| formula | space group | system | functional | remark | result |
|---|---|---|---|---|---|
| alpha-cristobalite SiO₂ (101) surface bearing 4.9 F per square nanometre | - | ligand transfer F* + Al(C2H5)3 → C2H5* + AlF(C2H5)2, which hands C2H5 to a top Si atom (originally bonded to 3 O and 1 F), 1.63 nm² cell | r²SCAN+rVV10 | not checked against measurements | adsorption energy before reaction (negative if bound) -0.68 eV; reaction energy (from the separated reactants to the separated products) -0.84 eV; reaction energy (from the separated reactants to the adsorbed products, before desorption) -1.44 eV; desorption energy of the gaseous product 0.61 eV |
| phosphorus-doped oxide (PSG) with 1 P per 8 Si (Si₃₂P₄O₇₄ cell) | - | reaction P=O + HCl → P(Cl)-OH of one molecule with one P=O bond, at one 1.45 Å bond picked as typical, with the attacked P bonded to O at 1.45, O at 1.57, O at 1.58 and O at 1.58 Å, and the double bond's O to 1 P | r²SCAN+rVV10 | not checked against measurements; the glass is a bond-switching model | energy of the molecule beside the bond before it reacts (relative to the free gas and the empty glass) -0.22 eV |
| ordered Ga₀.₂₅Al₀.₇₅P | P4̄3m, #215 | Pt incorporated on the Ga sublattice, an ordered alloy | r²SCAN with HSE06 band edges | - | lowest stable charge -2 e |
| the reactant complex of the gas-phase protolysis Sn(CH3)F3 + HF → SnF4 + CH4 | - | singlet | PBE0-D3(BJ)//ωB97X-D3(BJ) | not checked against measurements | enthalpy at 298 K relative to the separated reactants -27.6 kJ/mol |
| amorphous gallium zinc oxide with an atomic Ga:Zn ratio of 1:5 | - | Zn atom (bonded to 4 O; 3.51 Å from the defect) at an O vacancy holding one H (charge +1; as H on metal; the missing O was bonded to 1 Ga and 3 Zn; nearest metals Ga at 1.8 Å, Zn at 2.1 Å, Zn at 2.6 Å, Zn at 2.8 Å and Ga at 3.2 Å) | r2SCAN | not checked against measurements; a learned potential made the glass; without the cell's charged background, about 0.2 eV higher per unit of positive charge; with the core hole its sign may differ | initial-state Zn 1s binding-energy shift (relative to its element's mean in the defect-free film) 0.22 eV; initial-state Zn 1s binding-energy shift (relative to the same atom without the defect) 0.30 eV |
| gaseous SbCl3(NHMe2)⁻ | - | doublet, anion of: trichloro(dimethylamine)antimony | ωB97X-D3(BJ) | - | largest Cl-Sb-N angle 172 degrees |
| β-Si₃N₄(0001) slab with 6.0 F and 6.0 NH per nm² on its surface | - | surface Si atom (bonded to 3 N, and to C of the adsorbate; 1.2 Å below the adsorbate-free surface's top heavy atom) beside reacted HfCp2Me2 (split into C11H13FHf (with F from the slab, with no bond to the surface) and CH3 (on Si)), coverage 0.67 per nm² | r²SCAN+rVV10 | other products may be lower | shortest bond length Si-N 1.71 Å; longest bond length Si-N 1.75 Å; bond length Si-C (to the adsorbate) 1.86 Å |
| O₂(ads) → 2 O(ads) on Rh(211) with 5.6 preadsorbed Cl atoms per nm² | - | 1.07 nm² cell | harmonic transition-state theory on r²SCAN+rVV10//rev-vdW-DF2 | the same calculation in rev-vdW-DF2 missed its lab check on clean surfaces' barriers; an adsorbed state may be short-lived; the saddle is mainly another motion than the bond's breaking; the slab's lower magnetic state isn't used | log10 of the forward rate constant in s⁻¹ (200 °C) 11.8; log10 of the forward rate constant in s⁻¹ (300 °C) 11.9; log10 of the forward rate constant in s⁻¹ (400 °C) 12.1 |
| single Cs atom on unsupported 1H-phase MoSe₂ monolayer with a Mo vacancy and three of the Se atoms bonded to it also missing, cut from the upper face | - | where it lands from above | r²SCAN+rVV10 | - | Bader charge of Cs 0.86 e; Hirshfeld moment of Cs 0.01 μB; net spin moment 1 μB; shortest Cs-Se distance 3.64 Å; shortest Cs-Mo distance 4.09 Å |
| a-In–Ga–Zn–O with cation ratio In:Ga:Zn = 2:1:3 | - | Zn atom (bonded to 3 O and 1 H; to 4 O without the defect; 1.67 Å from the defect) at an O vacancy holding two H (charge +2; as one H on metal and a hydroxyl; the missing O was bonded to 1 Ga and 3 Zn; nearest metals Zn at 1.9 Å, Zn at 2.0 Å, Zn at 2.3 Å, Ga at 3.1 Å and Zn at 3.4 Å) | r2SCAN | such values missed their lab check; a learned potential made the glass | quadrupole coupling C_Q of ⁶⁷Zn 11.6 MHz; field-gradient asymmetry η 0.56 |
| bare Si0.5Ge0.5(100), with buckled dimers (p(2×2)) | - | N atom (bonded to 2 H and C, and to Si of the surface) of intact adsorbed aniline, coverage 0.82 per nm² | r²SCAN ΔSCF on r²SCAN+rVV10 geometries | not checked against measurements; one random arrangement of the alloy | core-level N 1s binding-energy shift (relative to N bonded to 2 H and C in gaseous aniline) 1.07 eV; initial-state part of the N 1s shift (relative to N bonded to 2 H and C in gaseous aniline) 3.35 eV; final-state (screening) part of the N 1s shift (relative to N bonded to 2 H and C in gaseous aniline) -2.28 eV |
| vitreous LaAlO₃ | - | one Ar atom, at one cell's lowest site, centred 2.12 Å from the nearest atom of the undisturbed glass, closest contact Ar to O 2.85 Å, at rest | r²SCAN+rVV10 | a learned potential made the glass; bonds of the glass change; counted from a lower form of the glass; a structure isn't fully relaxed | harmonic wavenumber of the guest with the glass held still (highest mode) 170 cm-1; harmonic wavenumber of the guest with the glass held still (2nd highest mode) 160 cm-1; harmonic wavenumber of the guest with the glass held still (3rd highest mode) 110 cm-1 |
| Mg-doped, O-deficient Pca2_1 HfO₂ with Mg on 3.12% of cation sites and O vacancies on 1.56% (charge-compensating) plus 3.12% (uncompensated) of the O sites | - | stress-free, one quasi-random Hf31MgO61 cell | r²SCAN+rVV10 | not checked against measurements | mean static permittivity (at fixed strain) 21.0; mean optical permittivity 4.99; static permittivity along the long axis a (at fixed strain) 18.6; static permittivity along b (at fixed strain) 22.2; static permittivity along the polar axis c (at fixed strain) 22.1 |
| interstitial Si near the interface of HfO2/SiO2 on Si(001) | - | 1.7 Å into the amorphous SiO2 from interface 2, the first interface of SiO2 with HfO2, bonded to 2 O at charge +2, bonded to 3 O + 1 Si at charge 0 | HSE06 | one site in one model; shallow levels aren't counted; includes a wider rearrangement of the stack | stable charge across the gap of Si 2 e |
| indium(III) phosphide | F4̄3m, #216 | Al_In at the In core of the 90° Shockley partial dislocation, Burgers vector 1/6⟨112⟩, line along ⟨110⟩, glide plane (111), core structure: glide set, with the double-period reconstruction, one defect per 16.7 Å of line | dielectric-dependent r²SCAN hybrid on r²SCAN geometries | the same calculation in r2SCAN missed its lab check in Si | binding energy to the dislocation (positive if they attract, charge 0) 0.17 eV |
| Ru(0001)-(2×2)-O (hcp hollow, 1/4 ML) | - | band of the bend of CH bonded to two C and Ru (the 2nd highest in wavenumber of 5 such; 2 modes per cell) at the reacting site after the step RuCp2 → C10H9Ru* + H* (RuCp2 dissociates at a C-H bond of a ring), 1.0 nm² cell | r²SCAN+rVV10 | the product may have lower forms | share of the named motion in the band 76 % |
| substitutional Ru on the Ti site in amorphous TiSi | - | mean over sites | RPBE on r²SCAN geometries | not checked against measurements; a learned potential made the glass; some hops differ from the host atom's; sites were chosen for an easy hop of the host's atom | binding energy to a neighbouring Ti vacancy (positive if they attract) -0.33 eV; activation energy of the vacancy hop relative to Ti's own (barrier difference less binding) 0.23 eV |
| PCl₃ adsorbed on the clean m-HfO₂(1̄11) surface | - | coverage 0.76 per nm², reacted: split into PCl2 (on Hf and O) and Cl (on Hf), 1 P-Cl bond opened | rev-vdW-DF2//r²SCAN+rVV10 | not checked against measurements; other products may be lower | reactive adsorption energy from the gas (negative if exothermic) -2.65 eV |
| tantalum diboride | P6/mmm, #191 | V_B–F complex, F next to 1 B, including the vacancy's formation, F taken from F2 gas, removed B referred to the pure element | r²SCAN+rVV10 on rescaled r²SCAN geometries | not checked against measurements; the real crystal is probably full of vacancies, unlike this ideal one | solution energy (without zero-point energy) 0.78 eV; solution energy (with zero-point energy from r2SCAN) 0.83 eV |
| clean InAs(110) | - | etch step (*As)(*AsH)(*F)InF2 → the surface without it + InF3(g) (InF3 leaving; once the site has reacted with 3 HF), 1.57 nm² cell | rev-vdW-DF2//r²SCAN+rVV10 | not checked against measurements | reaction energy (to the separated products) 2.11 eV; desorption energy of the gaseous product 2.04 eV |
| 4H-silicon carbide | - | complex of a Si-on-C antisite defect and F incorporated on the C sublattice, 4H polytype, charge +3, on the C site with 4 Si at 1.89 Å, atom: Si with 4 Si at 2.13 to 2.20 Å, part of the defect | r²SCAN ΔSCF | such values missed their lab check; the frozen core may make Si's shifts 10 to 20% too large | core-level Si 2p binding-energy shift (relative to the mean over Si's sites in the perfect crystal) -1.68 eV; initial-state part of the Si 2p shift (relative to the mean over Si's sites in the perfect crystal) -1.39 eV; final-state (screening) part of the Si 2p shift (relative to the mean over Si's sites in the perfect crystal) -0.29 eV |
| rhombohedral Sb2Te3 | R-3m | Sr on Sb's site | r²SCAN+rVV10 with HSE06 band edges | this method missed its lab check | highest stable charge 0.00 e; lowest stable charge -1 e |
| amorphous hydrogenated silicon-rich nitride (SiN:H) with 13 atomic percent hydrogen (simulation cell Si₅₂N₅₆H₁₆) | - | reaction Si-N + HBr → Si-Br + H-N of one molecule with one Si-N bond, at one 1.74 Å bond picked for a low transition state and for a low product, with the attacked Si bonded to 2 N and 2 Si, and the leaving N to 1 H and 2 Si at angles of 113° and 138° to the bond, before the molecule comes | r²SCAN+rVV10 | the glass is a bond-switching model | Bader charge of the attacked Si 1.58 e; Bader charge of the leaving N -1.96 e |
| wurtzite aluminum nitride | P6₃mc, #186 | complex of an Al monovacancy and Zr incorporated on the Al sublattice, charge -1, spin 1/2, about C1 symmetry, nucleus: Zr with 5 N at 1.93 to 2.52 Å, part of the defect, 4.27 Å from the atom with the most spin | PBEsol on HSE06 geometries | - | net spin on the atom (in its Voronoi cell) 0.000 electrons |